Compound & Space group & System & Theory & Result \\
\hline
rhombohedral Au1 Mg4 Sn1 & No. 166 & - & rMS-RPBEl & density of states within about 0.4 eV of the Fermi energy 0.368 states/eV per atom \\
YSiTe3 & - & neutral Y vacancy in a sheet, 40-atom cell & TASK & calculated width of the largest electronic gap close to EF 1.701 eV; calculated energy gap between occupied and unoccupied states 0.000 eV \\